Crystal	Symmetry	Case	Theory	Remark	Result
wurtzite ZnO with lanthanum substituted on 8.33% of cation sites and a compensating cation-vacancy concentration of 4.17% of cation sites	-	stress-free, Zn42La4O48 SQS supercell, one configuration	r2SCAN meta-GGA	not checked against measurements	electromechanical coupling kt² 7.3 %
amorphous InGaZnO4 with 6.9 OH per nm²	-	reaction [C6H6N]* + HfCl4 → Cl* + [C6H6N]HfCl3 at a full inhibitor layer of aniline (bound by aniline + OH* → C6H6N* + H2O; 4.3 per nm²), less one molecule per cell,, 1.16 nm² cell, gas at 10 Pa	transition-state theory on optB88-vdW//r²SCAN+rVV10	not checked against measurements; from a constrained structure, not a true saddle; one patch of a glass that a learned potential made; the separated products may be too high; the slab has a lower form; with estimated vibrations	log10 of the net rate per site in s⁻¹, ignoring competing reactions (150 °C) -2.8; log10 of the net rate per site in s⁻¹, ignoring competing reactions (250 °C) -0.5; log10 of the net rate per site in s⁻¹, ignoring competing reactions (350 °C) 0.3
polar orthorhombic (Pca21) Hf0.5Zr0.5O2 with Ca on 6.25% of the cation sites and compensating vacancies on 3.12% of the O sites	-	stress-free, one quasi-random Hf15Zr15Ca2O62 cell, uniform polarization reversal with oxygen crossing the cation planes, through Pbcm	r2SCAN meta-GGA	the same calculation in r2SCAN+rVV10 missed its lab check; real films switch at far lower fields	intrinsic coercive field from the path's steepest slope (forward) 18.5 MV/cm; intrinsic coercive field from the path's steepest slope (backward) 18.6 MV/cm
gas-phase ion-pair formation e⁻ + SiH2(NHtBu) → SiH(NHtBu)⁺ + H⁻ + e⁻	-	-	CCSD(T)//ωB97X-D3(BJ)	not checked against measurements	thermochemical threshold energy at 0 K 9.37 eV
c-silicon	-	substitutional yttrium (YSi), charge state -1, Y relaxed off-center	HSE06 (partly with r²SCAN force constants) + T-matrix	not checked against measurements; from a small supercell, whose images affect the defect strongly; rough, as an atom is too loosely held to be harmonic	resonant phonon-scattering frequency 1.1 THz
monoclinic hafnium dioxide	P21/c	oxygen vacancy (VO), charge -1, spin 1/2, on the O site with 4 Hf at a mean 2.20 Å, about C1 symmetry, nucleus: O with 3 Hf at 2.02 to 2.10 Å, 2.08 Å from the atom with the most spin	PBEsol on HSE06 geometries	-	isotropic ¹⁷O hyperfine coupling a -1.60 MHz; axial ¹⁷O hyperfine coupling b (A∥ = a + 2b) -2.53 MHz; quadrupole coupling eQVzz/h of ¹⁷O 0.68 MHz; net spin on the atom (in its Voronoi cell) 0.045 electrons
Si–O bond cleavage in the low-k organosilicate cluster model Si(CH3)(OH)2–OSiH3 by two HF molecules in aqueous solution	-	microsolvated by 3 additional H2O, c(preassociated etchant) = 1 mol/L, associative path	PBE0-D3(BJ)/SMD//B3LYP-D4	this method missed its lab check; the change with temperature is unreliable	log10 of the Eyring rate per bond in s⁻¹ (80 °C, 1 mol/L of preassociated etchant) 0.7
pristine anatase TiO2(101)	-	surface Ti atom (bonded to 5 O, and to N of the adsorbate; 0.8 Å below the adsorbate-free surface's top heavy atom; one of 2 alike) beside the adsorbed product of the step Hf(NMe2)4 → Hf(NMe2)3* + NMe2*, adsorbed at an areal density of 0.86/nm²	r²SCAN ΔSCF on r²SCAN+rVV10 geometries	its lab check passed, but had no case like this; the product may have lower forms; less sure, as electrons probably drifted into a level that the hole pulls down; less sure for a transition metal in a compound	core-level Ti 2p3/2 binding-energy shift (relative to the substrate's own line) -0.31 eV; final-state (screening) part of the Ti 2p3/2 shift (relative to the substrate's own line) -0.17 eV